{"formula": "rocksalt scandium arsenide", "xc": "DFT (PBEsol)", "electronic density of states near the Fermi level (within about 0.4 eV) [states/eV per atom]": 0.148}
{"formula": "ZrSeTe", "sg": "No. 156", "case": "neutral Va_Zr defect, cell size N_atoms = 27", "xc": "DFT-LDA", "electronic density of states near the Fermi level (within about 0.4 eV) [states/eV per atom]": 0.377}
{"formula": "WMoAl₁₀", "sg": "No. 149", "case": "neutral W_Al defect (site 3 of 5), cell size N_atoms = 36", "xc": "DFT (PBE)", "electronic density of states near the Fermi level (within about 0.4 eV) [states/eV per atom]": 0.261}
{"formula": "NbCrN", "sg": "P4/nmm", "case": "neutral H interstitial, 24-atom cell", "xc": "r2SCAN meta-GGA", "electronic density of states near the Fermi level (within about 0.4 eV) [states/eV per atom]": 0.381}
{"formula": "MoCoNiSi₃", "sg": "No. 160", "xc": "revPBE", "remark": "doubtful: the average over energy may be far from the value at the Fermi level itself, and can even change the other way", "electronic density of states near the Fermi level (within about 0.4 eV) [states/eV per atom]": 0.533}
{"formula": "PbRu3O8", "sg": "Cmmm", "case": "neutral O vacancy (next to 1 O, 1 Pb and 2 Ru), 24-atom cell", "xc": "optB88-vdW", "electronic density of states near the Fermi level (within about 0.4 eV) [states/eV per atom]": 0.676}
{"formula": "Hf₂TiMoSi₄", "sg": "No. 6", "xc": "DFT (PBE)", "electronic density of states near the Fermi level (within about 0.4 eV) [states/eV per atom]": 0.552}
{"formula": "Hf₄TiCrN₆", "sg": "No. 65", "xc": "DFT (PBEsol)", "electronic density of states near the Fermi level (within about 0.4 eV) [states/eV per atom]": 0.344, "near-EF spin polarization [%]": 4.76, "largest on-site spin moment [μB]": 2.604}
{"formula": "SnGeSi", "sg": "No. 156", "case": "Ga_Sn defect (next to 4 Si), sublattice concentration 1/8", "xc": "r2SCAN meta-GGA", "electronic density of states near the Fermi level (within about 0.4 eV) [states/eV per atom]": 0.115}
{"formula": "TaW₃Se₈", "sg": "No. 187", "xc": "DFT (PBE)", "remark": "doubtful", "electronic density of states near the Fermi level (within about 0.4 eV) [states/eV per atom]": 0.202}
{"formula": "C14 Mg2Y", "sg": "P63/mmc", "case": "Sr substituting for Y, 8.33% Sr", "xc": "DFT-LDA", "electronic density of states near the Fermi level (within about 0.4 eV) [states/eV per atom]": 1.087}
{"formula": "AgAl", "sg": "No. 156", "case": "Li_Ag defect (site 1 of 4), sublattice concentration 1/16", "xc": "r2SCAN meta-GGA", "electronic density of states near the Fermi level (within about 0.4 eV) [states/eV per atom]": 0.309}
{"formula": "Mo₂Ag₂Cu", "sg": "No. 107", "case": "neutral Ag_Cu defect, cell size N_atoms = 25", "xc": "r2SCAN meta-GGA", "electronic density of states near the Fermi level (within about 0.4 eV) [states/eV per atom]": 0.688}
{"formula": "ZrC (zirconium monocarbide)", "sg": "No. 71", "xc": "DFT-LDA", "electronic density of states near the Fermi level (within about 0.4 eV) [states/eV per atom]": 0.164}
{"formula": "NiCu", "sg": "P-6m2", "case": "Fe substituting for Ni (site 3 of 3), 20% Fe", "xc": "DFT (PBE)", "remark": "doubtful: the cells may be in different spin or electronic states, so their differences needn't come from the stated change", "electronic density of states near the Fermi level (within about 0.4 eV) [states/eV per atom]": 0.940, "total spin magnetic moment of the cell [μB]": 4.223}
{"formula": "Hf₃Nb₂Al₃", "sg": "No. 193", "case": "Sc_Nb defect, x_Sc = 25%", "xc": "rev-vdW-DF2", "electronic density of states near the Fermi level (within about 0.4 eV) [states/eV per atom]": 0.828}
{"formula": "LaPb₃", "sg": "No. 123", "case": "biaxially strained by +1% in the (001) plane", "xc": "DFT (PBEsol)", "electronic density of states near the Fermi level (within about 0.4 eV) [states/eV per atom]": 0.625}
{"formula": "Ni₃Au₂Cd₃", "sg": "No. 47", "xc": "DFT (PBE)", "electronic density of states near the Fermi level (within about 0.4 eV) [states/eV per atom]": 0.599}
{"formula": "Zr₂SeTe₃", "sg": "No. 156", "case": "neutral Seᵢ defect, cell size N_atoms = 24", "xc": "PBE+D3(BJ)", "electronic density of states near the Fermi level (within about 0.4 eV) [states/eV per atom]": 0.437}
{"formula": "Ru₂Ni", "sg": "No. 164", "xc": "SCAN", "electronic density of states near the Fermi level (within about 0.4 eV) [states/eV per atom]": 1.225}
{"formula": "Ti₄AlC₂As", "sg": "No. 187", "xc": "optB88-vdW", "electronic density of states near the Fermi level (within about 0.4 eV) [states/eV per atom]": 0.518}
{"formula": "A15 niobium stannide", "xc": "DFT (PBE)", "remark": "doubtful", "electronic density of states near the Fermi level (within about 0.4 eV) [states/eV per atom]": 1.054}
{"formula": "hcp Mg", "sg": "P63/mmc", "case": "neutral Mg interstitial, 36-atom cell", "xc": "DFT (PBEsol)", "electronic density of states near the Fermi level (within about 0.4 eV) [states/eV per atom]": 0.385}
{"formula": "Ta₂NbN₃", "sg": "No. 8", "xc": "DFT (PBEsol)", "electronic density of states near the Fermi level (within about 0.4 eV) [states/eV per atom]": 0.082}